DFT results

Task: estimate the HSE06//r2SCAN+rVV10 result for bare HfO2(001) (monoclinic, rearranged, 2.8 HF adsorbed per nm²) (1.05 nm² cell) (remark: a rebuilt layer, which a real surface needn't reach).
Answer: change in vacuum level on surface modification, aligned to the potential in the slab interior -0.61 eV